According to r²SCAN+rVV10, K4BeP2 [R-3m] has a one-dimensional rms displacement of K atoms at 298 K of 0.175 Å, a one-dimensional rms displacement of Be atoms at 298 K of 0.134 Å and a one-dimensional rms displacement of P atoms at 298 K of 0.148 Å.
At the DFT-r2SCAN level, Y(CN2)F [Cmcm, no. 63] shows a one-dimensional rms displacement of Y atoms at 298 K of 0.073 Å, a one-dimensional rms displacement of C atoms at 298 K of 0.077 Å, a one-dimensional rms displacement of N atoms at 298 K of 0.085 Å and a one-dimensional rms displacement of F atoms at 298 K of 0.090 Å.
According to DFT-r2SCAN, Ba3Ge2B6O16 [P-1, no. 2] has a one-dimensional rms displacement of Ba atoms at 298 K of 0.089 Å, a one-dimensional rms displacement of Ge atoms at 298 K of 0.069 Å, a one-dimensional rms displacement of B atoms at 298 K of 0.077 Å and a one-dimensional rms displacement of O atoms at 298 K of 0.097 Å.
According to DFT-r2SCAN, Bi2TeO6 [P21/c] has a one-dimensional rms displacement of Bi atoms at 298 K of 0.104 Å, a one-dimensional rms displacement of Te atoms at 298 K of 0.092 Å and a one-dimensional rms displacement of O atoms at 298 K of 0.116 Å.